Simulation summary

HSE06 + transition-state theory with r²SCAN prefactors run on pair of hydrogen atoms in a single oxygen vacancy in a-InGaZnO₄ at a low density of 4.75 g/cm³, site-averaged (remark: a learned potential made the glass; not checked against measurements; a larger cell would probably lower r2SCAN's barrier at some sites) finished: decimal logarithm of the per-second rate of the lowest-barrier step from two metal-bonded H to one metal-bonded H plus a hydroxyl group at 100 °C, charge 0 = -4.2, decimal logarithm of the per-second rate of the lowest-barrier step from two metal-bonded H to one metal-bonded H plus a hydroxyl group at 250 °C, charge 0 = 0.8, decimal logarithm of the per-second rate of the lowest-barrier step from two metal-bonded H to one metal-bonded H plus a hydroxyl group at 400 °C, charge 0 = 3.6